SnSb2 (Cmmm) was studied in r2SCAN+rVV10, where its net moment equals 0.00 μB per atom.